DFT results

HSEsol predicts that MgCu4Sn-type MgYNi₄ has a computed electronic band gap of 0.00 eV.
LAK predicts that Al4 B2 Hf3 [R32] has a computed electronic band gap of 0.00 eV.
vdW-DF3-opt2 gives Al1 Cl6 Rh1 [C2] a computed electronic band gap of 1.87 eV.
vdW-DF3-opt2 gives TiZrTaSe6 [P3m1] a computed electronic band gap of 0.00 eV.
DFT (r2SCAN) predicts that Co2 W1 [Fd3̄m] has a computed electronic band gap of 0.00 eV.
optB86b-vdW gives B2 Ba1 Si1 Te6 [P1] a computed electronic band gap of 1.41 eV.
hybrid DFT (HSE06) predicts that Cs2 Hg1 Pb1 Se4 [I4̄] has a computed electronic band gap of 1.16 eV.
hybrid DFT (HSE06) gives Ba1 Nb1 O8 P2 [C2/m] (remark: doubtful: a missing or small moment may come from starting with too little spin, or none) a computed electronic band gap of 0.00 eV.
hybrid DFT (HSE06) predicts that Sr4 Te3 [R3̄m] (at 1 GPa) has a computed electronic band gap of 0.00 eV.
hybrid DFT (HSE06) gives Ag5 Ba1 [P6/mmm] a computed electronic band gap of 0.00 eV.
DD-r²SCANH gives F [C2/m] (at 4.5 GPa) a computed electronic band gap of 10.12 eV.
hybrid DFT (HSE06) predicts that TaIrSi [F-43m] has a computed electronic band gap of 1.49 eV.